First-principles data

formula; space group; theory; theoretical electronic band gap [eV]; lab value
zinc selenide; Amm2; HSE06; 2.32; ZnSe (cubic, F-43m): band gap 2.8 eV